Computed values

Task: estimate the PBEsol result for Ba2Sr3Pd in Immm, No. 71 (-0.8% isotropic strain within the (001) plane).
Answer: cell volume per atom 46.8 A^3/atom

Q: What does PET-OMAD-S (machine-learned potential) give for YGaH6 in R-3m, No. 166 (-1% isotropic strain within the (0001) plane)?
A: The cell volume per atom is 7.8 A^3/atom.

Q: What does HSE06 give for BaMgPt2Si in I-4m2, No. 119?
A: The cell volume per atom is 21.1 A^3/atom.

Task: estimate the PET-MAD-S 1.6 (machine-learned potential) result for Ba2Cu2STeSe in Cm.
Answer: cell volume per atom 26.0 A^3/atom